Computed values

Formula, Space group, Functional, Calculated Eg (direct) [eV]
K4NaTe3, "I4/m, #87", HSE06, 0.91
NaBiTc2O6, R3, HSE06, 2.34
CsFeCrF7, "P2_1, #4", r2SCAN+U, 2.31
W3TeSe5, "Cmc2_1, #36", HSE06, 1.70